Computed values

With MACE-MPA-0 (machine-learned potential), we obtain for S2 Se3 Te1 Zn6 in P1 an atomic volume of 23.4 Å³ per atom.